Computed values

r2SCAN predicts that hexagonal Ca₃Pd₂In₃Ge (P6̄2m, hexagonal) has an electron occupation of the 4d subshell per palladium atom of 9.6, a centroid of the occupied Pd 4d PDOS (EF = 0) of -2.88 eV, an electron occupation of the 5s subshell per indium atom of 1.4, a centroid of the occupied In 5s PDOS (EF = 0) of -5.25 eV, an electron occupation of the 5p subshell per indium atom of 2.3 and a centroid of the occupied In 5p PDOS (EF = 0) of -2.49 eV.
r2SCAN gives monoclinic Ba₃Cu₂Sn₄ (C2/m, monoclinic) an electron occupation of the 5p subshell per tin atom of 3.5 and a centroid of the occupied Sn 5p PDOS (EF = 0) of -1.79 eV.
r2SCAN predicts that tetragonal Ti₅Si₂As (I4/mcm, tetragonal) has an electron occupation of the 4p subshell per arsenic atom of 3.9 and a centroid of the occupied As 4p PDOS (EF = 0) of -3.93 eV.
r2SCAN predicts that monoclinic ScHf₃V₈ (Cm, monoclinic) has an electron occupation of the 3d subshell per scandium atom of 1.8, a centroid of the occupied Sc 3d PDOS (EF = 0) of -1.22 eV, an electron occupation of the 5d subshell per hafnium atom of 3.1, a centroid of the occupied Hf 5d PDOS (EF = 0) of -1.42 eV, an electron occupation of the 3d subshell per vanadium atom of 4.0 and a centroid of the occupied V 3d PDOS (EF = 0) of -1.25 eV.
r2SCAN predicts that orthorhombic BiIn₂SbO₈ (Cmmm, orthorhombic) has an electron occupation of the 5p subshell per indium atom of 0.7, a band center ε_5p − E_VBM of occupied In states of -3.22 eV, an electron occupation of the 5s subshell per antimony atom of 0.7, a band center ε_5s − E_VBM of occupied Sb states of -7.91 eV, an electron occupation of the 5p subshell per antimony atom of 1.1 and a band center ε_5p − E_VBM of occupied Sb states of -4.46 eV.
r2SCAN+U gives Mn3O4 (Pbcm) an electron occupation of the 3d subshell per manganese atom of 5.0, a band center ε_3d − E_VBM of occupied Mn states of -3.48 eV, an electron occupation of the 2p subshell per oxygen atom of 5.1 and a band center ε_2p − E_VBM of occupied O states of -3.83 eV.
r2SCAN gives NaAgS2O3·H2O (Pc) an electron occupation of the 4d subshell per silver atom of 9.9, a band center ε_4d − E_VBM of occupied Ag states of -2.93 eV, an electron occupation of the 1s subshell per hydrogen atom of 0.3, a band center ε_1s − E_VBM of occupied H states of -8.66 eV, an electron occupation of the 3p subshell per sulfur atom of 3.0 and a band center ε_3p − E_VBM of occupied S states of -4.34 eV.
r2SCAN gives hexagonal Nb₄ZnC₃ (P6₃/mmc, hexagonal) an electron occupation of the 4d subshell per niobium atom of 4.1, a centroid of the occupied Nb 4d PDOS (EF = 0) of -3.44 eV, an electron occupation of the 3d subshell per zinc atom of 9.9, a centroid of the occupied Zn 3d PDOS (EF = 0) of -6.62 eV, an electron occupation of the 2p subshell per carbon atom of 3.2 and a centroid of the occupied C 2p PDOS (EF = 0) of -4.36 eV.
r2SCAN+rVV10 predicts that tetragonal Ca₈Bi₄H₂O (I4/mmm, tetragonal) has an electron occupation of the 1s subshell per hydrogen atom of 1.6 and a band center ε_1s − E_VBM of occupied H states of -4.44 eV.
r2SCAN gives langasite-type La₃Ga₅GeO₁₄ an electron occupation of the 5d subshell per lanthanum atom of 1.0, a band center ε_5d − E_VBM of occupied La states of -2.17 eV, an electron occupation of the 4f subshell per lanthanum atom of 0.2, a band center ε_4f − E_VBM of occupied La states of -1.36 eV, an electron occupation of the 4s subshell per gallium atom of 0.5 and a band center ε_4s − E_VBM of occupied Ga states of -5.01 eV.
r2SCAN gives tetragonal UAs₂ (P4/nmm, tetragonal) an electron occupation of the 6d subshell per uranium atom of 2.7, an electron occupation of the 5f subshell per uranium atom of 2.9, a centroid of the occupied U 5f PDOS (EF = 0) of -0.87 eV, an electron occupation of the 4s subshell per arsenic atom of 1.5, a centroid of the occupied As 4s PDOS (EF = 0) of -10.51 eV and an electron occupation of the 4p subshell per arsenic atom of 3.3.
r2SCAN+rVV10 gives triclinic C₇H₆AgF₃N₂O₂ (P1̄, triclinic) an electron occupation of the 2p subshell per nitrogen atom of 3.9, a band center ε_2p − E_VBM of occupied N states of -5.55 eV, an electron occupation of the 1s subshell per hydrogen atom of 0.6, a band center ε_1s − E_VBM of occupied H states of -6.86 eV, an electron occupation of the 2p subshell per fluorine atom of 5.1 and a band center ε_2p − E_VBM of occupied F states of -6.86 eV.
r2SCAN predicts that orthorhombic CaLaCu₂Ge₄ (Amm2, orthorhombic) has an electron occupation of the 4s subshell per germanium atom of 1.5, a centroid of the occupied Ge 4s PDOS (EF = 0) of -8.65 eV, an electron occupation of the 4p subshell per germanium atom of 3.1 and a centroid of the occupied Ge 4p PDOS (EF = 0) of -3.05 eV.
r2SCAN+U predicts that cubic CaCu₃Ga₂Ta₂O₁₂ (Pn3̄, cubic) has an electron occupation of the 5d subshell per tantalum atom of 2.4, a band center ε_5d − E_VBM of occupied Ta states of -4.09 eV, an electron occupation of the 2p subshell per oxygen atom of 5.0 and a band center ε_2p − E_VBM of occupied O states of -2.73 eV.
r2SCAN+U gives triclinic VOF₂ (P1, triclinic) an electron occupation of the 3d subshell per vanadium atom of 2.9, a band center ε_3d − E_VBM of occupied V states of -3.48 eV, an electron occupation of the 2p subshell per oxygen atom of 4.6, a band center ε_2p − E_VBM of occupied O states of -3.50 eV, an electron occupation of the 2p subshell per fluorine atom of 5.6 and a band center ε_2p − E_VBM of occupied F states of -4.70 eV.
r2SCAN+rVV10 predicts that La2Ge2Bi (Cmmm) has an electron occupation of the 5d subshell per lanthanum atom of 2.1, an electron occupation of the 4f subshell per lanthanum atom of 0.2, a centroid of the occupied La 4f PDOS (EF = 0) of -1.60 eV, an electron occupation of the 4s subshell per germanium atom of 1.3, a centroid of the occupied Ge 4s PDOS (EF = 0) of -8.73 eV and an electron occupation of the 4p subshell per germanium atom of 2.7.